Compound & Symmetry & Theory & Result \\
\hline
VBiCa₂O₆ & #36 & r²SCAN & rms displacement u_rms of V along [100] at T = 298 K 0.089 Å; square root of the b-axis mean-square displacement of V at 298 K 0.083 Å; root-mean-square displacement of vanadium along the c axis at 298 K 0.072 Å; rms displacement u_rms of O along [100] at T = 298 K 0.109 Å; square root of the b-axis mean-square displacement of O at 298 K 0.112 Å; root-mean-square displacement of oxygen along the c axis at 298 K 0.097 Å \\
CoCrO4 & Cmcm & r2SCAN+U & rms displacement u_rms of O along [100] at T = 298 K 0.091 Å; square root of the b-axis mean-square displacement of O at 298 K 0.093 Å; root-mean-square displacement of oxygen along the c axis at 298 K 0.094 Å \\
Mn₃Sr₅O₁₂F & #176 & r2SCAN+U & root-mean-square displacement of fluorine along the c axis at 298 K 0.208 Å; rms displacement of F perpendicular to c at 298 K 0.106 Å \\
ZnNdPO & #166 & r²SCAN & root-mean-square displacement of neodymium along the c axis at 298 K 0.070 Å; rms displacement of Nd perpendicular to c at 298 K 0.068 Å; root-mean-square displacement of zinc along the c axis at 298 K 0.099 Å; rms displacement of Zn perpendicular to c at 298 K 0.090 Å; root-mean-square displacement of phosphorus along the c axis at 298 K 0.077 Å; rms displacement of P perpendicular to c at 298 K 0.077 Å \\
orthorhombic calcium hafnium oxide & #62 & r²SCAN & rms displacement u_rms of O along [100] at T = 298 K 0.081 Å; square root of the b-axis mean-square displacement of O at 298 K 0.085 Å; root-mean-square displacement of oxygen along the c axis at 298 K 0.080 Å \\
Ti₂CeO₆ & #15 & r²SCAN & rms displacement u_rms of Ce along [100] at T = 298 K 0.069 Å; square root of the b-axis mean-square displacement of Ce at 298 K 0.088 Å; root-mean-square displacement of cerium along the c axis at 298 K 0.069 Å; rms displacement u_rms of Ti along [100] at T = 298 K 0.076 Å; square root of the b-axis mean-square displacement of Ti at 298 K 0.072 Å; root-mean-square displacement of titanium along the c axis at 298 K 0.068 Å \\
monoclinic yttrium orthoniobate & - & r²SCAN & rms displacement u_rms of O along [100] at T = 298 K 0.084 Å; square root of the b-axis mean-square displacement of O at 298 K 0.081 Å; root-mean-square displacement of oxygen along the c axis at 298 K 0.084 Å \\
VPbO₃Cl & #62 & r2SCAN+rVV10 & rms displacement u_rms of O along [100] at T = 298 K 0.116 Å; square root of the b-axis mean-square displacement of O at 298 K 0.103 Å; root-mean-square displacement of oxygen along the c axis at 298 K 0.108 Å; rms displacement u_rms of Cl along [100] at T = 298 K 0.108 Å; square root of the b-axis mean-square displacement of Cl at 298 K 0.101 Å; root-mean-square displacement of chlorine along the c axis at 298 K 0.127 Å \\